compound & symmetry & functional & mixing energy relative to ZrSiO$_4$ and ZrGeO$_4$ in the I41/amd structure [meV/atom] \\
\hline
Zr2SiGeO8 & I-4m2 & SCAN+rVV10 & 6.865 \\